Calculated properties

| formula | system | functional | remark | overall reaction energy, normalised to the number of atoms removed [eV] |
|---|---|---|---|---|
| surface-fluorinated monoclinic HfO2(-111) (F coverage: 18.3 atoms/nm²) | reaction Hf* + 4 F* + PEt3(g) → Hf vacancy + HfF4(PEt3)(g) at a top Hf atom (originally bonded to 6 F; already out on the surface, 6.3 Å from its lattice site), in a rebuilt form of the surface, 1.31 nm² cell | HSE06-D3(BJ)//r2SCAN+rVV10 | not checked against measurements; the surface has many rebuilt forms, and lower ones may exist; the surface is metastable, as it has a lower form | 1.42 |
| α-AlF3(01-12) at its sixfold-coordinated site | reaction Al* + 3 F* + 3 SiH4(g) → Al vacancy + AlH3(g) + 3 SiH3F(g) at a top Al atom (originally bonded to 6 F), 1.92 nm² cell | r2SCAN+rVV10 | this method missed its lab check on which materials etch | 7.63 |